Computed values

| Formula | Space group | Case | Theory | Remark | Result |
|---|---|---|---|---|---|
| gas-phase reaction SiF₃OH + H₂O → SiF₂(OH)₂ + HF | - | - | PBE0-D3(BJ)//ωB97X-D3(BJ) | the same calculation in ωB97M-V missed its lab check on activation energies | enthalpy of activation at 298 K (singlet pathway, from separated reactants) 83.9 kJ mol⁻¹ |
| 3R-molybdenum(IV) sulfide | - | Pt-for-Mo substitution (PtMo), atoms exchanged with reservoirs of the pure elements | HSE06 hybrid DFT | a hybrid suits this metal reservoir poorly; not checked against measurements | defect formation energy E^f for a mid-gap Fermi level 4.86 eV; q minimizing the formation energy E_f(q) at E_F = E_g/2 above the VBM -1 e; defect formation energy ΔH_D,q (q = 0, E_F = E_V) 4.98 eV; defect formation energy ΔH_D,q (q = -1, E_F = E_V) 5.51 eV; defect formation energy ΔH_D,q (q = -2, E_F = E_V) 6.61 eV |
| zinc-blende AlAs | F-43m | Re on Al's site | G0W0 from r²SCAN + r²SCAN relaxation energies | spin-orbit coupling matters here, and is left out; less sure for a partly filled d or f shell; not converged with the cell's size; not checked against measurements | (+/0) charge transition level above the VBM 0.98 eV |
| (NH₂ + H)/GaN(10-10) (1 NH₂ per top Ga site, 1 H per top N site) | - | etch step *Ga + *NH + HF(g) + H2O(g) → *Ga-F + *NH-H + H2O(g) (HF splitting its H-F bond over Ga and NH, with H2O as the proton's relay), 0.99 nm² surface cell | rev-vdW-DF2//r²SCAN+rVV10 | not checked against measurements; a better way to the gas may need less | energy required to desorb the volatile reaction product 0.84 eV |
| hexagonal lanthanum(III) oxide | #164 | vanadium-for-La substitution, spin magnetic moments of 1 and 0 μB in charge states +3 and +2, respectively | DD-r²SCAN | the host itself traps this carrier about as well | (3+/2+) charge transition level above the VBM 1.03 eV; (3+/2+) charge transition level below the CBM 5.00 eV |
| quartz (silicon(IV) oxide) | #154 | Zr–F complex (Zr_Si–Fᵢ), charge 0, spin 1/2, about C1 symmetry, nucleus: Si with 4 O at 1.61 to 1.63 Å, 3.53 Å from the atom with the most spin | PBEsol on HSE06 geometries | - | local spin population from Voronoi analysis 0.000 electrons |
| molybdenum monophosphide | #187 | Zn-for-Mo substitution (ZnMo), rich limits from the elemental reference phases or the onset of spontaneous vacancy formation, neglecting secondary compound phases | r2SCAN meta-GGA | not checked against measurements | solution energy of Zn under Mo-rich conditions, relative to bulk Zn 2.84 eV; solution energy of Zn under P-rich conditions, relative to bulk Zn 1.43 eV |
| elemental tantalum | #229 | Ta-site Mo at an edge dislocation with b ∥ ⟨100⟩, dislocation with b = ⟨100⟩ lying along ⟨011⟩ in the (011) slip plane, defect–image distance 9.3 Å along the line | r²SCAN on PBEsol geometries | this method missed its lab check | E_b to the dislocation, positive if attractive 0.17 eV |
| zinc monoxide | #186 | Na_i at a pure-edge threading dislocation with b = 1/3⟨11-20⟩, Burgers vector 1/3⟨11-20⟩, line along [0001], glide plane (1-100), core structure: 8 ring, one defect per 10.4 Å of line | HSE06 on r²SCAN geometries | not checked against measurements | most stable charge state at the dislocation core with the Fermi level at mid-gap 1 e; lowest-formation-energy charge state in the bulk crystal, E_F at midgap 1 e |
| Al(acac)Cl2 adsorbed on Al/Cu-terminated η2-CuAl(001) (axes b < c < a) | - | acac: acetylacetonate | rev-vdW-DF2 | this method missed its lab check | ΔE_ads (negative for stable adsorption) -2.38 eV; formation energy E_f with respect to solid aluminum and gaseous CH₄, H₂O, HCl and H₂ -1.28 eV |
| MgZnO₂ (Pmc21) with Sn replacing 12.5% of the Zn atoms, i.e. 2.6×10²¹ Sn atoms per cm³ | - | ordered alloy, neutral dopants in a periodic supercell, undoped r2SCAN lattice parameters, without SOC | TASK on r²SCAN geometries | not checked against measurements; the host is distorted throughout the cell | calculated lowest unoccupied minus highest occupied band energy in the doped supercell over the k-point set 3.024 eV |
| the transition state of the gas-phase protolysis Ti(NH2)I3 + NH3 → Ti(NH2)2I2 + HI | - | singlet path | ωB97X-D3(BJ) | - | breaking titanium–iodine bond distance 4.13 Å; Mayer bond order for the Ti-I bond being cleaved 0.07; breaking hydrogen–nitrogen bond distance 1.49 Å; Mayer bond order for the H-N bond being cleaved 0.23; bond-forming Ti···N distance 1.93 Å; forming-bond Ti-N Mayer BO 0.97 |
| two-HF pathway for Si–O cleavage in the Si(OSiH₃)(OH)₂-OH model of SiO₂ in aqueous solution | - | associative mechanism, 3 additional explicit waters, preformed etchant complex at 1 mol/L | r²SCAN-D4/SMD//B3LYP-D4 | this method missed its lab check | TS3 free energy vs. free reactants (H transfer with Si-O bond rupture, 25 °C) 29.7 kJ mol⁻¹; Gibbs free energy of the product complex relative to the separated reactants at 25 °C -6.0 kJ mol⁻¹ |
| hydroxylated monoclinic HfO₂(-111) surface (2.3 terminal OH/nm², 2.3 bridging OH/nm²) | - | C atom (in C8H19HfO3; bonded to 3 H and C; one of 6 alike) of the adsorbed product of the step O-Hf(OtBu)3* + H2O → O-Hf(OH)(OtBu)2* + tBuOH (earlier: Hf(OtBu)4 binds at O-H and loses OtBu as tBuOH), 0.76 nm⁻² coverage | r²SCAN on r²SCAN+rVV10 geometries | the product may have lower forms | C Bader charge (ground state) 0.01 e; Bader charge of C with the core hole (hole charge included) -1.07 e; adsorbate's uptake of Bader electrons in response to core ionisation (overstates the charge transfer) 0.12; highest minus lowest initial-state C 1s core-level shift (CLS) among like atoms 0.24 eV |
| amorphous InGaZnO_x (In/Ga/Zn molar ratio 2/3/1) | - | O atom (bonded to 2 In, 1 Ga and 1 Zn; 2.15 Å from the defect) at an O vacancy with one H 6.0 Å away (charge -1; as H on metal; the missing O was bonded to 1 In and 2 Ga; the metals nearest to the vacant site are In at 2.0 Å, Zn at 2.3 Å, Ga at 2.5 Å, Ga at 3.0 Å and In at 3.1 Å) | HSE06 on r²SCAN geometries | such values missed their lab check; a learned potential made the glass; it may ionize in a larger cell; metals trap two of the electrons, and in HSE06 such forms are almost never as stable as charge +1 | C_Q (e²qQ/h) of ¹⁷O 3.63 MHz |
| Si-Si bond cleavage in Si(OH)₃-SiF₃ (a cluster model of silicon) by HF in aqueous solution | - | associative pathway, 3 additional explicit waters, etchant concentration 1 mol/L | ωB97M-V/C-PCM//B3LYP-D4 | this method missed its lab check | Gibbs free energy barrier at 25 °C (largest rise from the reactants or any preceding minimum) 47.0 kJ mol⁻¹; log10(k_Eyring/s⁻¹) per bond at 25 °C with 1 mol/L etchant 4.6 |